AlB3N4 (Cm, #8) was studied in PET-MAD-S 1.6+D3(BJ) (machine-learned potential), where its enthalpy of mixing ΔH_mix from the P63mc end members BN and AlN equals 301.0 meV atom⁻¹.

Within PBE+D3(BJ), AlBN2 (Cm, #8) is found to have an enthalpy of mixing ΔH_mix from the P63mc end members BN and AlN of 324.9 meV atom⁻¹.